DFT results

Crystal	Space group	System	Theory	Remark	Result	lab value
CuOsZr2	P4/mmm	neutral v_Os center, pure-element reservoirs, 32-atom supercell	PBE	-	ΔE_f 1.45 eV	-
TlGaTe2	I4/mcm	-	PBEsol	-	formation enthalpy -0.33 eV atom⁻¹	-
ZnCdO2	P4/mmm	(110) surface, 11.5 Å film	PBE	-	average DOS within approximately ±0.2 eV of the Fermi level 0.046 states/eV per atom	-
ZrHfSr2S5O	Cm	-	LDA	-	directional harmonic mean hole mass ⟨1/m_h*⟩⁻¹ 0.350 m_0	-
scheelite-type TcRbO4	-	(001) face, thickness t = 6.5 Å	PBEsol	-	E_surf 0.13 J m-2	-
GaAl5As4Sb2	P1	-	PBE	-	average electron effective mass 0.08 m_0	-
Al8As7Sb	Pm	-	PBEsol	-	theoretical largest eigenvalue gap in the neighborhood of the Fermi level 1.184 eV; theoretical energy of the lowest unoccupied state relative to the highest occupied state 1.184 eV	-
B2 PtAl	Pm-3m	-	PBEsol	-	formation enthalpy -0.93 eV atom⁻¹	PtAl (P213): formation enthalpy -47.95 kcal/mol (298 K)
TaW3C4	Pmm2	Se substituting for C (next to 2 Ta and 4 W), 1 in 16	PBEsol	-	energy of substitution 2.01 eV	-
GeSiO4	P2_1/c	(001) face, thickness t = 4.7 Å	HSE06@PBE	-	theoretical band-gap energy 3.15 eV	-
Cd2Pb3SeTe4	R-3m	(11-20) face, thickness t = 8.8 Å	PBEsol	-	E_surf 0.29 J m-2	-
Al2GaInN4	P-42m	Mg_In center, 1 out of 4	PET-OMat-S (machine-learned potential)	-	energy of substitution -0.78 eV	-
CoB4	Pnnm	(010) surface, 5.3 Å film	PBE	-	average DOS within approximately ±0.2 eV of the Fermi level 0.319 states/eV per atom	-
SnSi2CGe2	Imm2	(010) surface, 7.8 Å film	PBE	-	E_surf 0.92 J m-2	-
ZnCd4MgSe6	Cm	-	PBEsol+D3(BJ)	-	theoretical largest eigenvalue gap in the neighborhood of the Fermi level 0.975 eV; theoretical energy of the lowest unoccupied state relative to the highest occupied state 0.975 eV	-
In2SeS	P-6m2	-	PBE+D3(BJ)	-	arithmetic mean of the Voigt and Reuss shear moduli 16.62 GPa; Hill-averaged Young's modulus 41.98 GPa; elastic constant C11 70.40 GPa; elastic constant C12 24.65 GPa	-
Zn3GaAl2In3O12	Cm	-	PBE+D3	doubtful: it includes the strain energy of another functional's geometry	InGaZnO4–InAlZnO4 mixing energy (R3m endmembers as reference) -2.631 meV/atom	-
BiAg6SbSe6	R3	-	PET-OMAD-S+D3(BJ) (machine-learned potential)	-	bulk modulus K 34 GPa	-
ThBaBr6	Pmma	-	HSE06	-	theoretical largest eigenvalue gap in the neighborhood of the Fermi level 4.039 eV; theoretical energy of the lowest unoccupied state relative to the highest occupied state 4.039 eV	-
TiMoN2	P63/mmc	neutral Ti-on-Mo antisite, 32-atom cell	PBEsol	-	mean radial displacement of the defect's first coordination shell (positive outward) -0.010 Å; maximum change in position of a host atom 0.017 Å	-
AlScMgO4	R3m	Sn_Al center, ε_biaxial = +0.5%, strain plane (0001) in the ordered-cell basis, doping level 1/4	PBEsol	doubtful: it includes the strain energy of another functional's geometry	energy of substitution 6.34 eV	-
SnSiGe2	I-42d	(110) face, hydrogen-terminated film, 4.2 Å thick	HSE06@PBE	-	theoretical band-gap energy 2.43 eV	-
AlGaScN3	Imm2	(010) face, thickness t = 8.8 Å	HSE06	-	ionization potential (IP) 5.11 eV	-
GaAlB10N10As2	P1	-	PBE+D3(BJ)	doubtful: it relaxed to a cell whose proportions differ from the given one's by over 8%	cell volume per atom 12.3 A^3/atom	-
tetragonal HfO2	-	(100) face, thickness t = 7.1 Å	PBE	-	E_vac − E_CBM 1.97 eV	HfO2 (phase not stated): electron affinity 2.7 eV
C49 HfGe2	-	(001) face, thickness t = 5.6 Å	PBEsol	-	E_surf 1.52 J m-2	-
ZrHfSr2O6	C2/m	-	MACE-MPA-0 (machine-learned potential)	-	arithmetic mean of the Voigt and Reuss shear moduli 83.61 GPa; Hill-averaged Young's modulus 212.4 GPa; highest Gamma-point phonon wavenumber of the calculated cell 762.6 1/cm; SrZrO3–SrHfO3 mixing energy (Imma endmembers as reference) 1.079 meV/atom; Poisson's ratio (Voigt–Reuss–Hill average) 0.271; longitudinal acoustic velocity (polycrystalline average) 6.477 km/s	-
cubic WNa2O4	-	-	LAK	-	formation enthalpy -2.44 eV atom⁻¹	formation enthalpy -1543.9 kJ/mol, or -2.2859 eV/atom
Sn2TaS3Se3	Cm	-	PBE+D3(BJ)	-	theoretical band-gap energy 0.00 eV	-
PtHfS4	P2/m	2D sheet, layer number N = 1	LDA	doubtful: the cell's symmetry or starting geometry may have kept it from a lower structure	E_vac − E_CBM 5.46 eV	-
WCoP	Pnma	(010) face, thickness t = 7.4 Å	MACE-MPA-0 (machine-learned potential)	-	E_surf 2.28 J m-2	-
Cd2As3P	C2	-	PBEsol	-	average electron effective mass 0.23 m_0	-